Calculated properties

- OsRu [Cmmm, #65], keeping the RuFe lattice: PBE mean nearest-neighbor separation 2.553 angstrom, average nearest-neighbor distance at the 14-coordinate Os site 2.753 angstrom
- LaGaO3 [Imma], +1.5% biaxial strain in the (010) plane, other dimensions held: PBEsol mean nearest-neighbor separation 2.075 angstrom, shortest La–neighbor distance in the first coordination shell 2.394 angstrom, longest La bond length in the first coordination shell 2.508 angstrom
- BiLa<sub>4</sub>Sb<sub>3</sub> [Pm-3m, #221], uniaxial [001] strain of -2.25%, laterally clamped: r2SCAN mean nearest-neighbor separation 3.219 angstrom, shortest Bi–neighbor distance in the first coordination shell 3.219 angstrom, longest Bi bond length in the first coordination shell 3.293 angstrom
- Mg2AsBr [R-3m], +1% biaxial strain in the (10-10) plane, other dimensions held: PBE mean nearest-neighbor separation 2.771 angstrom, shortest As–neighbor distance in the first coordination shell 2.655 angstrom, longest As bond length in the first coordination shell 2.661 angstrom